ordered Zr0.5Ti1.5VN3 [Pmm2, No. 25] by GFN1-xTB (tight binding) -> bulk modulus K 234 GPa